DFT results

| Compound | Case | Method | Remark | Sr 3d BE shift referenced to the strontium-on-lanthanum defect with charge -1 [eV] |
|---|---|---|---|---|
| rhombohedral perovskite LAO | Sr substitutional on La paired with a Si substitutional on Al (Sr_La–Si_Al), charge 0, atom: Sr with 12 O at 2.58 to 2.86 Å and 2 Al at 3.26 Å, part of the defect | HSE06 ΔSCF on r2SCAN geometries | such values missed their lab check, which had only other elements | 0.09 |